[r2SCAN+U] F5 Fe1 Mn1 (No. 51): formation energy = -2.74 eV per atom
[HSE06 hybrid DFT] K2 O9 Si3 Sn1 (No. 146): calculated band gap = 5.98 eV
[HSE06 hybrid DFT] SrNi4O8 (R-3m): net magnetic moment = 0.00 μB per atom
[r2SCAN meta-GGA] B12 Be5 (No. 160), (11-20) surface: surface energy = 1.62 J/m²